DFT results

dissociation step N2H4(ad) → 2 NH2(ad) on Ir(211) initially covered with 1.6 × 10¹⁴ acac per cm², 1.82 nm² cell, acac: acetylacetonate / harmonic transition-state theory on RPBE//rev-vdW-DF2 (remark: the layer rearranges into a higher form than its reference, and a lower one may exist; the layer has a lower arrangement that the search missed; the search may have missed a lower arrangement of the layer) / log10 of the forward rate constant in s⁻¹ at 200 °C: 11.3 / log10 of the forward rate constant in s⁻¹ at 300 °C: 11.7 / log10 of the forward rate constant in s⁻¹ at 400 °C: 12.0
H2O* → OH* + H* on Ru(10-15) with 1.2 2,4-dimethylpentadienyl ligands per nm² preadsorbed, 1.69 nm² cell, dmpd: 2,4-dimethylpentadienyl / harmonic transition-state theory on RPBE//rev-vdW-DF2 / log10 of the forward rate constant in s⁻¹ at 200 °C: 6.2 / log10 of the forward rate constant in s⁻¹ at 300 °C: 7.3 / log10 of the forward rate constant in s⁻¹ at 400 °C: 8.1 / log10 of the reverse rate constant in s⁻¹ at 300 °C, per site at unit coverages: 0.5
reaction Rh(Me-amd)(CO)2* → Rh(CO)2* + Me-amd* on Rh(111) precovered with 15.9 Zn per nm², 1.57 nm² cell, Me-amd: N,N'-dimethylacetamidinate / harmonic transition-state theory on optB88-vdW//rev-vdW-DF2 (remark: the same calculation in rev-vdW-DF2 missed its lab check on clean surfaces' barriers; the saddle is mainly another motion than the bond's breaking; may be too fast, as any rise to the separated fragments isn't counted) / log10 of the forward rate constant in s⁻¹ at 200 °C: 10.6 / log10 of the forward rate constant in s⁻¹ at 300 °C: 10.9 / log10 of the forward rate constant in s⁻¹ at 400 °C: 11.2 / log10 of the reaction probability per incident gas molecule at 300 °C: 0.0